Calculated properties

KGdTeSe in #160
functional: r2SCAN+rVV10
field gradient Vzz (K): -1.04 ×10²¹ V/m²
field gradient's asymmetry (K): 0.00
quadrupole coupling size (K): 1.52 MHz
highest NQR line (K): 0.759 MHz
field gradient Vzz (Gd): 2.15 ×10²¹ V/m²
field gradient's asymmetry (Gd): 0.02

Y2GeMoO8 in #82
functional: r²SCAN
field gradient Vzz (Ge): 3.34 ×10²¹ V/m²
field gradient's asymmetry (Ge): 0.00
quadrupole coupling size (Ge): 15.8 MHz
highest NQR line (Ge): 2.64 MHz
field gradient Vzz (Mo): 12.5 ×10²¹ V/m²
field gradient's asymmetry (Mo): 0.00